First-principles data

Ag₂ZnGeTeS₃ (No. 1), neutral Zn vacancy, Zn-rich conditions by r2SCAN+rVV10 => formation energy 2.69 eV
BiGa₇Ti₈F₄₈ (No. 2) by r2SCAN+U => bulk modulus 29 GPa
Fe₈PdGa₇Te₈O₄₈ (No. 5) by r²SCAN => volume 10.6 Å³ per atom
alpha-LiGaO2 (R-3m), (10-14) surface by r²SCAN (remark: on (10−14), next to Ga and O) => barrier to splitting gaseous H2 in r2SCAN 0.885 eV, transition-state energy for splitting H2 in r2SCAN 0.88 eV, energy of H2's fragments side by side in r2SCAN 0.13 eV
BaMn2As2 (I4/mmm), (001) surface by r²SCAN (remark: may be polar) => surface energy 1.25 J/m²
(001) Ti₄CO₅ surface (No. 12) by the study of adsorption in HSE06 (starting from r2SCAN's structures) => adsorption energy of H by HSE06 -0.47 eV
TlScS₂ (No. 166) by HSE06 => magnetic moment 0.00 μB per atom
CaSn4Te5 (I4/m) by r2SCAN+rVV10 => density 5.99 g/cm³, cohesive energy 3.45 eV/atom
Ca4Ag3In (Pmm2), (001) surface by the study of adsorption in HSE06+D4 (starting from r2SCAN's structures) => adsorption energy of S by HSE06+D4 -2.739 eV
(100) rock-salt niobium carbide surface by r²SCAN (remark: on (100), O next to Nb, H to C) => energy of H2O's fragments side by side in r2SCAN -0.35 eV
(100) BaSm₂O₄ surface (No. 62) by r²SCAN => surface energy 0.92 J/m²
(100) Pr₂MoC₂ surface (No. 136), slab: large by r²SCAN => adsorption energy of O by r2SCAN -3.20 eV